Calculated properties

Formula	Symmetry	Theory	Result
V3MoFe2	P4/mmm	r2SCAN	average QTAIM atomic volume of V 10.8 Å3; average QTAIM atomic volume of Mo 17.3 Å3; average QTAIM atomic volume of Fe 15.0 Å3
NbV₅Ir₂ intermetallic	P-4m2	r2SCAN	average QTAIM atomic volume of Nb 13.8 Å3; average QTAIM atomic volume of V 10.6 Å3; average QTAIM atomic volume of Ir 22.9 Å3